Ta (tantalum) [Im-3m], N–vacancy complex, equilibrated vacancies, P_NH3 = P_H2 = 1 bar, provided no compound phase forms by PBEsol on rescaled r²SCAN geometries (remark: not checked against measurements) → base-10 logarithm of the solid solubility of nitrogen at 100 °C in atoms per matrix atom -10.5, base-10 logarithm of the solid solubility of nitrogen at 400 °C in atoms per matrix atom -4.7
the aqueous cleavage of the Si-Cl bond of Si(SiH3)3-Cl (a cluster model of silicon after a halogen's etch) by water, no further explicit waters, etchant at 1 mol/L, direct path with no adduct by LC-ωPBE-D3(BJ)/SMD//B3LYP-D4 (remark: this method missed its lab check) → effective activation Gibbs energy at 25 °C (maximum rise above the lowest preceding minimum, reactants included) 113.4 kJ/mol, log10(k_Eyring/s⁻¹) per bond at 25 °C in pure water -7.1
interstitial H near the interface of pseudomorphic Al0.25Ga0.75As on GaAs(001), 5.7 Å into the GaAs from interface 1, bonded to 1 As + 1 Ga at charge +1, bonded to 1 Ga at charge -1 by HSE06 (remark: one site in one model; a metastable level; this method missed its lab check) → optical (vertical) defect level for charge +1 → 0, referenced to the valence band edge of GaAs 1.48 eV, energy gained by relaxing the defect in charge state 0 from the geometry of charge state +1 0.24 eV, optical (vertical) defect level for charge 0 → +1, referenced to the valence band edge of GaAs 0.88 eV, energy gained by relaxing the defect in charge state +1 from the geometry of charge state 0 0.36 eV, ΔQ = (Σ mi ΔR_i²)^½ between charge states +1 and 0 2.9 amu^½ Å
SrTiO3(001) (tetragonal, TiO2-terminated), bare before adsorption of 14.9 HF per nm², removal of one surface atom as H2O(g), 1.21 nm^2 surface supercell by r²SCAN+rVV10 (remark: not checked against measurements; a rebuilt layer, which a real surface needn't reach; an upper bound) → removal energy at the easiest site found, with any ligands taken from the surface 1.03 eV
ZnInGaO4 [R3m], Ca on Ga's site, ordered model, charge -1 by HSE06 (partly with r²SCAN force constants) + T-matrix (remark: not checked against measurements; the defect's scattering is probably a little low; a charged defect's resonance can depend on the cell's size; the real, disordered material conducts heat much less well) → lowest-lying phonon scattering resonance frequency, phase-shift derived, sharp or broad 2.5 THz
Ga-doped MgZnO2 (Pmc2₁) with 3.12% of the Mg sites replaced by Ga (6.6×10²⁰ cm⁻³), ordered alloy phase, periodic dopants in the neutral charge state, undoped r2SCAN lattice vectors, spin-orbit effects omitted by LAK on r²SCAN geometries (remark: the same calculation in HSE06 missed its lab check) → computed ΔEg (undoped host, same electron density, jellium background) -0.004 eV, increase in the optical gap ΔEg,opt (undoped host, equal electron density in jellium) 0.742 eV, electron effective mass from the plasma frequency (undoped host in jellium, same n) 0.440 m₀, unscreened plasma energy Ep of the undoped host with an equal conduction-electron density on a uniform positive background 1.44 eV
NiAl [Pm-3m], He trapped at a vacancy of Ni, He next to 8 Al and 6 Ni, including the vacancy's formation, He taken from He gas, removed Ni referred to the pure element by PBEsol on rescaled r²SCAN geometries (remark: not checked against measurements) → heat of solution without zero-point correction 2.87 eV, heat of solution with the ZPE correction calculated in r2SCAN 2.96 eV
In-Ga-Zn oxide (amorphous, 5:1:6 metal atomic ratio), O atom (bonded to 4 Zn; 3.21 Å from the defect) at an O vacancy holding one H (charge +1; as H on metal; the missing O was bonded to 2 In and 2 Zn; nearest metals Zn at 1.7 Å, In at 2.0 Å, In at 2.6 Å, Zn at 2.8 Å and Zn at 3.0 Å) by LAK on r²SCAN geometries (remark: such values missed their lab check; a learned potential made the glass) → C_Q(¹⁷O) 2.39 MHz
In at the [1-210](10-13) STGB in hcp Ru (tilt axis [1-210], boundary plane (10-13)), one segregated atom for every 0.67 nm² of boundary by r²SCAN (remark: not checked against measurements; the host has moments that may be an artifact) → FS segregation energy with the solute staying at the site exposed by cleavage, substitutional site in bulk Ru as zero (negative = bound) -2.78 eV
AlN (aluminum nitride), interstitial platinum atom, neutral defects, 1 × 10²⁰ cm⁻³, directionally averaged by r²SCAN + T-matrix and Boltzmann transport (remark: this method missed its lab check) → reduction in lattice thermal conductivity at room temperature 78 %, excess thermal resistivity at room temperature 10 m K/kW
gaseous La(OH)(OEt)2, name: diethoxo(hydroxo)lanthanum by binary-encounter-Bethe (BEB) theory on Hartree-Fock orbitals with an ωB97M-V threshold (remark: not checked against measurements) → total electron ionization cross section at 10 eV 0.315 Å², total electron ionization cross section at 12 eV 1.16 Å², total electron ionization cross section at 15 eV 3.12 Å², total electron ionization cross section at 20 eV 7.51 Å², total electron ionization cross section at 30 eV 14.0 Å², total electron ionization cross section at 50 eV 20.0 Å²
In-Ga-Zn oxide (amorphous, 10:1:1 metal atomic ratio), Zn atom (bonded to 4 O at 1.93 to 2.19 Å), sample 7, generated by quenching, no defect introduced by r²SCAN (remark: such values missed their lab check; a learned potential made the glass) → nuclear quadrupole coupling constant C_Q of ⁶⁷Zn 26.3 MHz, electric-field-gradient (EFG) asymmetry η 0.42
single Ru adatom at a triangular-microfacet step edge (B step) on the (111) face of Pd by RPBE (remark: the adatom is metastable, as it's lower once it enters or rearranges the surface; the slab's magnetism may be an artefact) → E_step − E_terrace (adatom at the lower step edge) -0.894 eV
AlAs [F-43m], C on As's site at the As core of the 30° Shockley partial, Burgers vector 1/6⟨112⟩, line along ⟨110⟩, glide plane (111), core structure: glide set, with its core atoms paired along the line, one defect per 16.1 Å of line by dielectric-dependent r²SCAN hybrid on r²SCAN geometries (remark: the same calculation in r2SCAN missed its lab check in Si; includes the potential of a charged line, which depends on the cell) → defect–dislocation binding energy for q = -1, positive for attraction 0.66 eV
a Ga vacancy with added 3 H near the interface of amorphous Al2O3 on β-Ga2O3(-201), 2.3 Å into the β-Ga2O3 from interface 1 by HISS (remark: one site in one model; not checked against measurements) → binding energy (positive if bound) relative to 3 free H atoms (Fermi level at mid-gap of β-Ga2O3) 15.43 eV, binding energy (positive if bound) relative to 3 free H atoms (Fermi level at the CBM of β-Ga2O3) 7.70 eV
Ti2CN [I41/amd], Ge migration by the vacancy mechanism, an ordered alloy, on Ti's site, paired with a vacancy of Ti by RPBE on r²SCAN geometries (remark: not checked against measurements; activation energies built on it missed their lab check) → migration barrier in all three dimensions 3.64 eV, highest saddle-point energy for solute jumps, relative to the most stable solute–vacancy pair 1.68 eV
H scission step SiHOC(CH3)(CHC(CH3)(O))* → SiOC(CH3)(CHC(CH3)(O))* + H* on the (111) facet of Pt by RPBE//rev-vdW-DF2 → activation energy (Ea) relative to the adsorbed reactant state 0.46 eV
hydroxylated wurtzite-phase ZnO(10-10) carrying 3.0 terminal and 3.0 bridging OH with 3.0 co-adsorbed H2O per nm², Zr atom (in Cl3Zr; bonded to 3 Cl, and to 3 O of the surface) of the adsorbed product of the step O-H* + ZrCl4 → O-ZrCl3* + HCl, at a coverage of 0.75/nm² by r²SCAN+rVV10 (remark: the product may have lower forms) → distance from Zr to its nearest bonded Cl neighbour 2.39 Å, Zr-Cl bond length (max) 2.49 Å, length of the shortest bond from zirconium to surface oxygen 2.03 Å, d_max(Zr–O) to the surface 2.25 Å, vertical position with respect to the top non-H surface atom prior to adsorption 0.6 Å
ligand dissociation on Al/Ir-terminated IrAl(110) (*Al(CH3CH(CH2)CH3)(Cp) → *Al(Cp) + *CH3CH(CH2)CH3) by harmonic transition-state theory on rev-vdW-DF2 (remark: this method missed its lab check on barriers; the barrier may be far too high, as the top wasn't joined to the reactant; no saddle, as the path falls straight to the products) → log10 of the reverse rate constant in s⁻¹ at 300 °C, per site at unit coverages 4.0
A-lanthanum oxide, titanium substitutional on lanthanum, total magnetic moment 1 μB for q = 0 and 0 μB for q = -1, metastable configuration at q = 0 by r²SCAN (remark: the spin is unsure; this method missed its lab check) → (0/-1) thermodynamic transition level above the valence band edge 3.81 eV, (0/-1) thermodynamic transition level below the conduction band edge 0.42 eV
In-Ga-Zn oxide (amorphous, 3:1:2 metal atomic ratio), O atom (bonded to 4 In; 2.32 Å from the defect) at an O vacancy with one H 3.6 Å away (charge -1; as H on metal; the missing O was bonded to 3 In and 1 Ga; the metals nearest to the vacant site are Zn at 1.5 Å, Ga at 1.6 Å, In at 2.5 Å, Zn at 2.8 Å and Zn at 3.5 Å) by HSE06 on r²SCAN geometries (remark: such values missed their lab check; a learned potential made the glass; it may ionize in a larger cell; metals trap two of the electrons, and in HSE06 such forms are almost never as stable as charge +1) → C_Q(¹⁷O) 1.74 MHz
wurtzite Al0.67Sc0.33N(0001) capacitor with short-circuited Pd(110) electrodes, abrupt-interface single-domain slab with 8 cation planes, minority cations forming ordered zigzag chains, film lattice imposed in plane on fcc Pd, polarization directed toward higher plane numbers by r²SCAN+rVV10 (remark: not checked against measurements; the electrode is strained by up to 5.6%; an electrode reconstructed) → out-of-plane polar displacement of cations relative to anions in cation layer 1 0.39 Å, out-of-plane polar displacement of cations relative to anions in cation layer 2 0.47 Å, out-of-plane polar displacement of cations relative to anions in cation layer 3 0.47 Å, out-of-plane polar displacement of cations relative to anions in cation layer 4 0.47 Å, out-of-plane polar displacement of cations relative to anions in cation layer 5 0.47 Å, out-of-plane polar displacement of cations relative to anions in cation layer 6 0.47 Å
Si3Ge (space group P-4m2) in which S replaces 6.25% of the Ge atoms (7.5×10²⁰ cm⁻³), ordered alloy phase, periodic dopants in the neutral charge state, undoped r2SCAN lattice vectors, spin-orbit effects omitted by HSE06 on r²SCAN geometries (remark: not checked against measurements; its carriers are neither clearly free nor bound) → computed average in-gap impurity band energy relative to the VBM 0.96 eV, computed bottom of the impurity band in the band gap, measured from the valence band maximum 0.59 eV, computed upper edge of the in-gap impurity band relative to the VBM 1.17 eV, occupancy of the in-gap impurity band 97 %, degree of localisation on S of the impurity band in the gap 13 %, weight on the first coordination shell of S of the impurity band (IB) within the bandgap 34 %
amorphous Ga-Zn oxide (Ga:Zn = 5:1), Ga atom (bonded to 4 O; 3.02 Å from the defect) at interstitial H (charge +1; as a hydroxyl; nearest metals Ga at 2.4 Å, Ga at 2.4 Å, Ga at 2.8 Å, Zn at 2.9 Å and Ga at 3.0 Å) by HSE06 on r²SCAN geometries (remark: such values missed their lab check; a learned potential made the glass) → NQCC C_Q for Ga-71 -9.3 MHz